Computed values

Y₄Sb₃Te (space group Pmmm) / PBEsol with spin–orbit coupling / SC transition temperature (mu star = 0.10) 0.00 K / SC transition temperature (mu star = 0.16) 0.00 K
ZnInPS (space group R3m) / HSE06 with spin–orbit coupling / σ/τ at zero doping and T = 900 K 0.00014 ×10¹⁸ per Ω m s